With HSE06, we obtain for V5W3Pd4 (I4mm) (I4mm order with 67% unlike pairs) (remark: doubtful: it includes the strain energy of another functional's geometry) a relative energy taking the I4mm atomic ordering with 50% unlike-species pairs as zero of -42.93 meV/atom.